Computed values

TASK run on ZnSnS2, two-dimensional structure, bilayer, parallel stacking, S over S (remark: doubtful) finished: workfunction = 2.5 eV
WC run on tetragonal dimolybdenum boride (remark: doubtful: it includes the strain energy of another functional's geometry) finished: formation energy per atom = -0.3 eV/atom; vs measured: formation enthalpy -106.8 kJ/mol (tetragonal)